DFT results

1. Nb2TiWS8 (space group #8): DFT-PBEsol density of states within about 0.4 eV of the Fermi level 0.372 states/eV per atom
2. PdAuSn4Sb4 (space group C222): DFT-PBEsol density of states within about 0.2 eV of the Fermi level 0.477 states/eV per atom
3. BaAlGeH (space group #156), uniaxial strain ε = -1.5% along [0001]: PBE0@PBE theoretical smallest direct gap 2.161 eV
4. In4O4SeS (space group #187): SevenNet-0 (machine-learned potential) volume 15.8 Å³/atom
5. HfNb2N3 (space group P-3m1): PET-MAD-S 1.6 (machine-learned potential) formation energy -1.42 eV/atom
6. Cd3SnSe3Te (space group P3m1), on the lattice of Cd3ZnSe3Te: PET-OMAD-S (machine-learned potential) (remark: without LO-TO splitting) highest zone-center phonon frequency 220 cm-1
7. Nb4CN3 (space group #44), uniaxial strain ε = +3.6% along [010]: MACE-MPA-0 (machine-learned potential) volume 11.3 Å³/atom
8. MoTiB2 (space group #109): DFT-PBEsol theoretical band gap 0.00 eV
9. TaVSe5 (space group #6), ε_biax = +1% in the (001) plane: PBE+D3(BJ) energy relative to the unstrained cell 0.517 meV/atom, mean in-plane stress, positive in tension 0.318 GPa
10. ordered Sr0.5Ca0.5ZrO3 (space group #225): DFT-PBE volume 14.4 Å³/atom
11. WSeTe, 2D sheet: DFT-PBE (remark: without LO-TO splitting) highest zone-center phonon frequency 273 cm-1
12. CuH2N (space group I-4), at 2 GPa: DFT-PBEsol hole mass (harmonic mean over directions) 2.397 m_e
13. CrAlO2Cl2 (space group #25): rev-vdW-DF2 volume 15.4 Å³/atom
14. L10 NiFe (space group #123), ε_biax = -0.5% in the (001) plane: DFT-PBE density of states within about 0.2 eV of the Fermi level 0.639 states/eV per atom, mean Fermi velocity 4.681 10⁵ m/s, spin polarisation near the Fermi level -40.95 %, largest spin moment on one atom 2.621 μB, energy relative to the unstrained cell 0.475 meV/atom, mean in-plane stress, positive in tension -1.336 GPa; vs experimental value: unstrained Fe0.5Ni0.5 (alloy, Fm-3m): ordered moment 2.54 μB (single crystal, for Fe, 300 K, disordered, neutron scattering)
15. Na2AlBC2 (space group #187): RPBE volume 13.2 Å³/atom
16. TiNb3Al2C2 (space group #164), ε_biax = -2% in the (0001) plane: PET-OMAD-S (machine-learned potential) volume 13.7 Å³/atom
17. InGa2N3 (space group Cm), -1% uniaxial strain along [010]: HSE06@PBE theoretical smallest direct gap 1.734 eV
18. ordered BiIn0.5Ga0.5O3 (space group #187), pressurized to 3 GPa: SCAN hole mass (harmonic mean over directions) 1.296 m_e
19. Zn6SSe5 (space group P3m1): DFT-PBE hole mass (harmonic mean over directions) 0.283 m_e
20. PbPdO2 (space group #74): DFT-r2SCAN density of states within about 0.4 eV of the Fermi level 0.055 states/eV per atom
21. Sr2ScReO6 (space group #225), ε_biax = +1.5% in the (001) plane: optB86b-vdW (remark: doubtful) spin polarisation near the Fermi level 27.77 %, largest spin moment on one atom 0.588 μB
22. columbite TiO2, uniaxial strain ε = -1% along [010]: DFT-HSE06 theoretical smallest direct gap 4.162 eV; vs experimental value: unstrained TiO2 (anatase, I41/amd): smallest direct gap 3.5 eV
23. Cs3Ni2F9 (space group #194): PBE+U volume 18.9 Å³/atom
24. ordered In0.625Sc0.375N (space group #111): SevenNet-l3i5 (machine-learned potential) bulk modulus 126 GPa